Simulation summary

Crystal & System & Functional & Smallest bond length between O of the adsorbate and Ir of the surface [Å] & Adsorbate O–C bond length [Å] & Adsorbate C–H bond length [Å] \\
\hline
HCOO adsorbed on Ir(111) precovered with 1.9 hfac per nm² & 1.61 nm² cell, hfac: hexafluoroacetylacetonate & rev-vdW-DF2 & 2.08 & 1.27 & 1.10 \\